Calculated properties

1. YSc6AlN8 in Pmm2, +4.5% shear strain between [001] and [100]: GGA-PBE (remark: doubtful: the gap is so narrow that the bands may be crossed or inverted) calculated minimum direct energy gap 0.211 eV